PBEsol ΔSCF on r2SCAN geometries run on 2H-tungsten diselenide (P6_3/mmc), H_{i}–H_{i} complex, 2H polytype, at the measured lattice, charge 0, atom: Se with 3 W at 2.50 to 2.52 Å, 2.2 Å from the defect (remark: such values missed their lab check, which had only other elements) finished: ΔE_B(Se 3d) relative to the perfect crystal = 0.05 eV